{"formula": "Sr2Hf3O8", "sg": "C2/m", "xc": "GW (G0W0@r²SCAN)", "calculated band gap [eV]": 6.75}
{"formula": "Re₂O₃(PO₄)₂", "sg": "Pnma", "xc": "DFT-r2SCAN", "calculated band gap [eV]": 0.79}
{"formula": "C₂₀H₁₆N₂O₈", "sg": "P-1", "xc": "DFT-HSE06", "calculated band gap [eV]": 2.67}
{"formula": "HfZr₅C₅", "sg": "C2/m", "xc": "DFT-r2SCAN", "calculated band gap [eV]": 0.00}